{"compound": "the gas-phase dissociation Ge(OH)(acac)⁺ → Ge(acac) + OH⁺", "system": "acac: acetylacetonato", "method": "ωB97M-V//ωB97X-D3(BJ)", "remark": "not checked against measurements", "dissociation energy at 0 K [eV]": 9.38}
{"compound": "dissociation of Al(N(CH₃)₂)Cl₂* into Al(N(CH₃)₂)Cl* and Cl* on Al-terminated Al₃Ta(110)", "method": "harmonic transition-state theory on r²SCAN+rVV10//rev-vdW-DF2", "remark": "the same calculation in rev-vdW-DF2 missed its lab check on barriers", "log10 of the forward rate constant in s⁻¹ (200 °C)": 7.4, "log10 of the forward rate constant in s⁻¹ (300 °C)": 8.4, "log10 of the forward rate constant in s⁻¹ (400 °C)": 9.0, "log10 of the backward rate constant in s⁻¹ (300 °C, per site at unit coverages)": 12.7, "log10 of the reaction probability per collision from the gas (300 °C)": 0.0}
{"compound": "α-cristobalite SiO₂(101) surface with 4.9 single silanol groups per nm²", "system": "Ru atom (in C7H11Ru; bonded to 5 C, and to 2 O of the surface) of the adsorbed product of the step O-H* + Ru(EtCp)(dmpd) → O-Ru(dmpd)* + EtCpH (dmpd = 2,4-dimethylpentadienyl), areal coverage of 0.61 per square nanometer", "method": "r²SCAN+rVV10", "remark": "the product may have lower forms", "shortest bond length Ru-C [Å]": 2.07, "longest bond length Ru-C [Å]": 2.15, "shortest bond length Ru-O (to the surface) [Å]": 2.00, "longest bond length Ru-O (to the surface) [Å]": 2.31, "height above the adsorbate-free surface's top heavy atom [Å]": 1.1}
{"compound": "gaseous BH2(NMe2)", "system": "name: (dimethylamino)borane", "method": "CCSD(T)//ωB97X-D3(BJ)", "vertical ionization energy [eV]": 9.75}
{"compound": "gas-phase dissociation Fe(CO)3(NMe3) → Fe(CO)3 + NMe3", "method": "ωB97M-V//ωB97X-D3(BJ)", "remark": "not checked against measurements", "bond dissociation energy at 0 K [eV]": 1.34}
{"compound": "a-In–Ga–Zn–O with cation ratio In:Ga:Zn = 3:1:2", "system": "In atom (bonded to 5 O; 2.53 Å from the defect) at an O vacancy holding one H (charge +1; as H on metal; the missing O was bonded to 3 In and 1 Zn; nearest metals Zn at 1.8 Å, In at 2.1 Å, In at 2.5 Å, In at 2.6 Å and Zn at 3.6 Å)", "method": "HSE06 on r²SCAN geometries", "remark": "such values missed their lab check, which had only other elements; a learned potential made the glass", "quadrupole coupling C_Q of ¹¹⁵In [MHz]": -169}
{"compound": "pre-reaction complex of the gas-phase protolysis SiH₃N(CH₃)₂ + HCl → SiH₂ClN(CH₃)₂ + H₂", "system": "singlet state", "method": "ωB97M-V//ωB97X-D3(BJ)", "remark": "not checked against measurements", "enthalpy at 298 K relative to the separated reactants [kJ/mol]": -30.0}
{"compound": "PH3 adsorbed on Ge(100)-(2×1), with one OH and one H on each dimer, and every OH on the same side of the row", "system": "coverage 0.78 per nm², intact", "method": "r²SCAN+rVV10", "remark": "not checked against measurements", "adsorption energy (negative if bound) [eV]": -0.34}
{"compound": "amorphous InGaZnO₄ quenched at 3 K/ps", "system": "Ga atom (bonded to 4 O; 3.04 Å from the defect) at interstitial H (charge +1; as a hydroxyl; nearest metals In at 2.3 Å, Zn at 2.4 Å, Zn at 2.4 Å, Ga at 2.7 Å and In at 2.8 Å)", "method": "HSE06 on r²SCAN geometries", "remark": "such values missed their lab check; a learned potential made the glass; includes a lasting rearrangement of the glass", "quadrupole coupling C_Q of ⁷¹Ga [MHz]": -27.0}
{"compound": "gaseous Ru(CO)3(PMe3)", "system": "name: tricarbonyl(trimethylphosphine)ruthenium", "method": "PBE0-D3(BJ)//ωB97X-D3(BJ)", "remark": "not checked against measurements", "vertical ionization energy [eV]": 7.38, "adiabatic ionization energy [eV]": 6.50, "vertical electron affinity [eV]": 0.73, "adiabatic electron affinity [eV]": 1.23, "anion vertical detachment energy [eV]": 1.99}
{"compound": "amorphous Al2O3 with 7.2 OH per nm²", "system": "MoO2Br2 adsorbed on a full inhibitor layer of aniline (bound by aniline + OH* → C6H6N* + H2O; 4.5 per nm²), less one molecule per cell,, 1.11 nm² cell, gas at 10 Pa", "method": "transition-state theory on optB88-vdW//r²SCAN+rVV10", "remark": "not checked against measurements; one patch of a glass that a learned potential made; the slab has a lower form; with estimated vibrations", "log10 of the equilibrium fractional coverage by the intact molecule, ignoring reactions (400 °C)": -8.3}
{"compound": "cleavage of the Zn(OSiH₃)–Cl bond in gas-phase ZnCl(OSiH₃)", "method": "B2GP-PLYP-D3(BJ)//ωB97X-D3(BJ)", "remark": "not checked against measurements", "bond dissociation energy at 0 K [eV]": 4.38}